At the r²SCAN level, Ni6GaGe (#123) shows a product of resistivity and electron mean free path along the least favourable axis of 19.3 ×10⁻¹⁶ Ω m² and a transport spin polarisation of 3 %.

According to r²SCAN+rVV10, Cs2SiSe4 (#12) has a nearest-neighbour Si–Se distance of 2.20 angstrom and a nearest-neighbour Cs–Se distance of 3.61 angstrom.

According to r²SCAN+rVV10, Nb4SiTe4 (#55) has a minimum Si–Si interatomic distance of 2.42 angstrom, a nearest-neighbour Nb–Si distance of 2.60 angstrom and a nearest-neighbour Nb–Te distance of 2.83 angstrom.

According to r²SCAN, Zr6Sb2P (#189) has a 3p-projected electron count per P site in the occupied bands of 3.6 and an E_F-referenced center of mass of the occupied P 3p partial DOS of -4.52 eV.

According to r²SCAN+rVV10, BaCd2SbAs (#156) has an electric field gradient V_zz at Ba of -0.42 ×10²¹ V/m², a barium electric field gradient (EFG) asymmetry parameter of 0.00, a magnitude of e²qQ/h at the Ba site of 2.41 MHz, a highest-frequency Ba NQR line of 1.20 MHz, an electric field gradient V_zz at Sb of 0.14 ×10²¹ V/m² and an antimony electric field gradient (EFG) asymmetry parameter of 0.00.

At the r²SCAN+rVV10 level, BaGa2SiSe6 (#1) shows an electric field gradient V_zz at Ba of -1.62 ×10²¹ V/m², a barium electric field gradient (EFG) asymmetry parameter of 0.99, a magnitude of e²qQ/h at the Ba site of 9.25 MHz, a highest-frequency Ba NQR line of 5.33 MHz, an electric field gradient V_zz at Si of 0.41 ×10²¹ V/m² and a silicon electric field gradient (EFG) asymmetry parameter of 0.26.

At the r²SCAN level, Y2Cu6Al (#164) shows an electric field gradient V_zz at Y of -0.65 ×10²¹ V/m², an yttrium electric field gradient (EFG) asymmetry parameter of 0.00, an electric field gradient V_zz at Cu of 1.78 ×10²¹ V/m², a copper electric field gradient (EFG) asymmetry parameter of 0.58, a magnitude of e²qQ/h at the Cu site of 9.47 MHz and a highest-frequency Cu NQR line of 4.99 MHz.

At the r²SCAN+rVV10 level, La4SnAs2S (P2/m) shows an optical dielectric constant (real part, 633 nm) of 6.0 and an imaginary permittivity ε″ at 633 nm of 7.5.